Computed values

r2SCAN run on LiFeP (P4/nmm, tetragonal) finished: net magnetic moment = 0.00 μB per atom
PBE run on hexagonal Li3Sb (P63/mmc) finished: net magnetic moment = 0.00 μB per atom